Relaxed structures from a DFT study of the reaction MoOF4* → MoF4* + O* on Mo(110) precovered with 10.7 NH per nm²

They can include metastable forms and reference structures, such as a clean host or a free molecule. Learned potentials proposed many of the starting structures, and made any amorphous part.

A slab (H12Mo64N12), relaxed in rev-vdW-DF2 with the first 32 atoms held:
88
Lattice="10.9074 0 0 -3.6358 10.2836 0 0 0 22.5" pbc="T T F"
Mo 0 0 6
Mo 2.727 0 6
Mo 5.454 0 6
Mo 8.181 0 6
Mo -0.909 2.571 6
Mo 1.818 2.571 6
Mo 4.545 2.571 6
Mo 7.272 2.571 6
Mo -1.818 5.142 6
Mo 0.909 5.142 6
Mo 3.636 5.142 6
Mo 6.363 5.142 6
Mo -2.727 7.713 6
Mo 0 7.713 6
Mo 2.727 7.713 6
Mo 5.454 7.713 6
Mo 0.909 1.285 8.226
Mo 3.636 1.285 8.226
Mo 6.363 1.285 8.226
Mo 9.089 1.285 8.226
Mo 0 3.856 8.226
Mo 2.727 3.856 8.226
Mo 5.454 3.856 8.226
Mo 8.181 3.856 8.226
Mo -0.909 6.427 8.226
Mo 1.818 6.427 8.226
Mo 4.545 6.427 8.226
Mo 7.272 6.427 8.226
Mo -1.818 8.998 8.226
Mo 0.909 8.998 8.226
Mo 3.636 8.998 8.226
Mo 6.363 8.998 8.226
Mo 2.749 0.012 10.447
Mo 1.759 2.58 10.429
Mo 0.948 5.133 10.442
Mo 3.643 5.128 10.448
Mo -2.648 7.724 10.434
Mo 2.799 7.712 10.443
Mo 5.524 7.715 10.442
Mo 1.849 10.261 10.409
Mo 0.017 0.012 10.476
Mo 4.488 2.561 10.468
Mo 9.952 2.565 10.499
Mo -1.774 5.101 10.491
Mo 6.378 5.101 10.5
Mo 0.082 7.726 10.453
Mo 4.553 10.273 10.453
Mo 7.225 2.564 10.56
Mo 3.51 1.219 12.549
Mo 7.674 6.45 12.642
Mo 0.897 1.145 12.663
Mo 6.226 1.235 12.702
Mo 2.313 3.773 12.72
Mo -0.468 6.413 12.663
Mo 2.227 6.443 12.678
Mo 4.916 6.485 12.672
Mo -1.705 8.893 12.717
Mo 0.979 8.967 12.705
Mo 9.024 1.171 12.77
Mo -0.454 3.725 12.805
Mo 5.038 3.846 12.758
Mo 6.477 8.916 12.762
Mo 3.721 8.995 12.77
Mo 7.718 3.769 12.97
N 0.895 5.097 13.748
N -1.852 5.262 13.716
N 6.324 5.303 13.749
N 3.6 5.136 13.76
N 7.525 0.347 13.999
N 10.452 0.317 13.977
N -0.361 8.037 13.976
N 5.071 8.047 14.021
N 7.842 8.01 13.993
N 2.313 8.06 13.979
N 6.197 2.729 14.064
N 9.129 2.73 14.095
H -1.802 5.242 14.746
H 0.918 5.148 14.778
H 3.549 5.175 14.789
H 6.273 5.304 14.778
H 10.509 0.283 15.002
H 7.547 0.395 15.026
H -0.321 7.985 15
H 2.314 8.046 15.006
H 5.095 8.04 15.047
H 7.905 7.974 15.017
H 6.25 2.625 15.085
H 9.191 2.576 15.111
